Q: What does r2SCAN+rVV10 give for monoclinic GaSbSe in Cm (at a pressure of 2 GPa)?
A: The average electron effective mass is 0.53 m_e.

Task: estimate the HLE17 result for H5NCl2 in Imm2 (+3.6% shear strain between [010] and [001]).
Answer: average electron effective mass 0.55 m_e

Task: estimate the HISS result for orthorhombic Sr<sub>3</sub>As<sub>2</sub> in Fdd2.
Answer: average electron effective mass 0.23 m_e

Task: estimate the r2SCAN+D3(BJ) result for monoclinic In<sub>2</sub>AlTeSe<sub>2</sub> in Cm (biaxial ε<sub>∥</sub> = -2%, (001) plane) (remark: doubtful).
Answer: average electron effective mass 0.38 m_e

Q: What does DFT (PBEsol) give for cubic NaAg<sub>3</sub>HfTe<sub>4</sub> in P-43m (uniaxial strain ε = +2.4% along [001])?
A: The average electron effective mass is 0.53 m_e.

Task: estimate the AK13 result for monoclinic ordered In<sub>0.6</sub>Sc<sub>0.4</sub>N in C2/m (uniaxially strained by +3% along [001], zero transverse strain).
Answer: average electron effective mass 0.21 m_e

Q: What does TASK give for CH3Cl in P21/c (remark: doubtful: the cells may differ in a second way, such as a distortion that only some of them made, so their differences needn't come from the stated change)?
A: The average electron effective mass is 1.66 m_e.

Q: What does DFT (PBEsol) give for Ba3Mg4Zn2Sb6 in P31m (-0.8% uniaxial strain along [11-20])?
A: The average electron effective mass is 0.30 m_e.

Task: estimate the r2SCAN+D3(BJ) result for hexagonal GaBN<sub>2</sub> in P-6m2 (at a pressure of 4 GPa).
Answer: average electron effective mass 0.45 m_e

Task: estimate the r2SCAN+D3(BJ) result for C8H12O4 in P-1 (at 4 GPa) (remark: doubtful).
Answer: average electron effective mass 3.30 m_e

Task: estimate the vdW-DF2 result for α-KrF<sub>2</sub> in I4/mmm (at a pressure of 1 GPa).
Answer: average electron effective mass 0.96 m_e

Q: What does HLE16 give for C6H14O5 in C2 (at 3 GPa)?
A: The average electron effective mass is 1.84 m_e.

Q: What does rev-vdW-DF2 give for rhombohedral CdBi<sub>2</sub>S<sub>4</sub> in R-3m (uniaxially strained by +1.5% along [1-100], zero transverse strain)?
A: The average electron effective mass is 0.21 m_e.

Task: estimate the HSE06 hybrid DFT result for orthorhombic K<sub>2</sub>SI<sub>3</sub>Br<sub>3</sub> in Fmm2.
Answer: average electron effective mass 0.30 m_e

Q: What does DFT (PBEsol) give for monoclinic PbCd<sub>2</sub>ZnSe<sub>4</sub> in Cm (remark: doubtful: the gap is so narrow that the bands may be inverted)?
A: The average electron effective mass is 0.18 m_e.

Task: estimate the rSCAN result for orthorhombic InAl<sub>3</sub>P<sub>3</sub>Sb in Pmm2 (uniaxially strained by +2% along [001], zero transverse strain).
Answer: average electron effective mass 0.31 m_e

Task: estimate the DFT (PBEsol) result for trigonal Ba<sub>2</sub>Al<sub>3</sub>InO<sub>8</sub> in P3.
Answer: average electron effective mass 0.46 m_e

Q: What does HLE17 give for tetragonal CSe<sub>2</sub> in P4<sub>2</sub>/mnm (at a pressure of 1 GPa) (remark: doubtful)?
A: The average electron effective mass is 1.49 m_e.

Q: What does r2SCAN meta-GGA give for orthorhombic Rb<sub>4</sub>ZrTiBi<sub>4</sub> in I222 (remark: doubtful)?
A: The average electron effective mass is 3.53 m_e.

Q: What does optB88-vdW give for C10H6Cl2N2S2 in P-1 (at 1 GPa)?
A: The average electron effective mass is 0.86 m_e.

Q: What does LAK give for Ag1 As2 K4 Rb1 in R-3m?
A: The average electron effective mass is 0.22 m_e.

Task: estimate the DFT-LDA result for orthorhombic C<sub>2</sub>H<sub>6</sub>Cl<sub>5</sub>SeTa in Cmc2<sub>1</sub> (+3.38% [001]/[100] shear strain) (remark: doubtful).
Answer: average electron effective mass 3.76 m_e

Task: estimate the HSE06 hybrid DFT result for orthorhombic LiCuZnHfS<sub>4</sub> in P222 (uniaxial strain ε = +2% along [010]).
Answer: average electron effective mass 0.50 m_e

Task: estimate the r2SCAN meta-GGA result for Mg2Cd2Zn3S7 in Cm.
Answer: average electron effective mass 0.22 m_e